Calculated properties

| Compound | Space group | Functional | Remark | Bulk modulus [GPa] |
|---|---|---|---|---|
| CrGeS₂ | No. 166 | PBEsol | not the ground state | 67 |
| potassium sodium phosphide (KNa₂P) | No. 225 | PET-OMat-S (machine-learned potential) | - | 22 |
| Ga₃AlN₃P | No. 160 | MACE-MPA-0 (machine-learned potential) | - | 110 |
| potassium metaborate (KBO₂) | No. 122 | PBEsol | - | 154 |
| BaSrCdB2O6 | Cm | MACE-MPA-0 (machine-learned potential) | - | 78 |
| Ni4LiSb | C2/m | PBEsol | - | 156 |
| MnZn5 | Cmmm | PBEsol | - | 107 |
| Ga6N2P2SbAs | P1 | PBEsol | - | 91 |